Within vdW-DF3-opt1, Y substituting for Sc in Sc2TiNbGe2 (space group P-4m2) (1 in 8) (remark: doubtful: it includes the strain energy of another functional's geometry) is found to have a substitution energy E<sub>sub</sub> of 0.19 eV.
the In<sub>2</sub>Rh<sub>3</sub>Mg(10-10) surface (space group P-3m1) (7.7 Å slab) was studied in HSE06, where its density of states within about 0.2 eV of the Fermi energy equals 0.267 states/eV per atom.
the Ru<sub>2</sub>Si(0 0 1) surface (space group C2/m) (10.8 Å slab) was studied in r2SCAN, where its vacuum work function equals 4.59 eV.
Within HSE06, the (010) surface of Ca2AlGeAs (space group P21/m) (16.9 Å film) is found to have a calculated E<sub>g</sub> of 0.98 eV.
The (100) surface of Au4GaSnSb2 (space group I4/mmm) (14.0 Å film) was studied in HISS (remark: doubtful), where its density of states within about 0.2 eV of the Fermi energy equals 0.401 states/eV per atom.
Fe substituting for Cu in NbIr2Cu (space group I4/mmm) (12.5% Fe) was studied in PBEsol, where its unit cell dimension a equals 3.931 Å, its c-axis lattice parameter equals 7.366 Å, its average distance from the dopant site to its 12 nearest neighbors equals 2.713 Å and its ΔV/V (per-atom volumes) equals -0.034 %.
A neutral O vacancy (site 7 of 8) in NiTeO2 (space group P1) (32-atom cell, from the pure elements) was studied in r2SCAN (remark: doubtful: it includes the strain energy of another functional's geometry), where its formation energy E<sub>f</sub> equals 2.66 eV.
Within PBEsol, the (10-10) surface of YRu2 (space group P63/mmc) (13.5 Å film) is found to have a density of states within about 0.2 eV of the Fermi energy of 1.282 states/eV per atom.